Computed values

Within DD-PBE0 on HSE06 geometries, S on Si's site next to interstitial Cl in diamond cubic Si in Fd-3m (charge 0, spin 1/2, about Cs symmetry, nucleus: Si with 4 Si at 2.35 to 2.36 Å, 3.4 Å from the atom with the most spin) is found to have a spin density integrated over the atom's Voronoi cell of 0.025 electrons.